DFT results

Within MACE-MPA-0 (machine-learned potential), ScCo2Mg (Cmcm, orthorhombic) is found to have an elastic Debye temperature of 409.0 K.

A neutral Pb vacancy in Zr5Pb3As (P63/mcm, hexagonal) (36-atom cell, from the pure elements) was studied in DFT-r2SCAN, where its formation energy equals 3.50 eV.

Nb substituting for Ta (next to 5 Ru and 3 Ta) in Ta2Ru (P-3m1) (1 in 24) was studied in DFT-r2SCAN, where its density of states within about 0.4 eV of the Fermi level equals 0.436 states/eV per atom.

V7Co6 (R-3m, rhombohedral) was studied in MACE-MPA-0 (machine-learned potential), where its volume equals 11.9 Å³/atom.

Ag5Cu (Amm2, orthorhombic) was studied in DFT-PBEsol, where its density of states within about 0.4 eV of the Fermi level equals 0.281 states/eV per atom.

Within mBJ, barium platinate (BaPtO3) (C2/m, monoclinic) is found to have an electron effective mass of 1.22 m_e.

ScPt5Pd2 (C2/m, monoclinic) was studied in DFT-r2SCAN, where its lattice constant a equals 5.582 Å, its lattice constant b equals 5.581 Å and its lattice constant c equals 8.407 Å.

Pb3GeSn8S8Te2Se2 (Cm, monoclinic) was studied in DFT-PBEsol (remark: doubtful: the cell and its end members may not have kept one structure), where its energy of mixing from Pb2Sn4S4TeSe and Ge2Sn4S4TeSe in the Cm structure equals 1.863 meV/atom.

Within DFT-r2SCAN, Cr substituting for Ru in Ba3ZrRu2O9 (P63/mmc) (1 in 4) is found to have a lattice constant a of 5.800 Å, a lattice constant c of 14.27 Å, a mean distance from the doped site to its 6 nearest neighbours of 1.976 Å and a change in volume per atom of -0.123 %.

A N-for-O substitution (site 1 of 2) in Ba2SrO3 (Fddd, orthorhombic) (1 in 12) was studied in DFT-HSE06, where its calculated widest gap near the Fermi level equals 2.312 eV, its calculated gap between filled and empty levels equals 2.312 eV and its net spin moment of the cell equals 1 μB.

In2Al2NP3 (Cm, monoclinic) was studied in DFT-r2SCAN, where its lattice constant a equals 6.674 Å, its lattice constant b equals 3.857 Å, its lattice constant c equals 12.70 Å, its density equals 3.968 g/cm³, its mean distance to the nearest neighbour equals 2.305 Å and its mean distance from In to its nearest neighbour equals 2.237 Å.

Within DFT-HSE06, Rb2LiAs(010) surface (Cmcm, orthorhombic) (8.2 Å film) is found to have a calculated band gap of 0.25 eV.

Within WC, Ba2MnTe3 (Pnma, orthorhombic) (remark: not the ground state) is found to have a largest spin moment on one atom of 4.359 μB.

A neutral Ga vacancy in BaGa2Ge2 (Cmcm, orthorhombic) (30-atom cell) was studied in DFT-HSE06, where its density of states within about 0.4 eV of the Fermi level equals 0.208 states/eV per atom.

Within DFT-HSE06, Fe2Pd3Au(110) surface (P4/mmm, tetragonal) (5.8 Å film) is found to have a work function of 4.58 eV.

Within DFT-PBEsol, Pt7SnSb2(100) surface (I4/mmm, tetragonal) (7.9 Å film) is found to have a work function of 4.74 eV.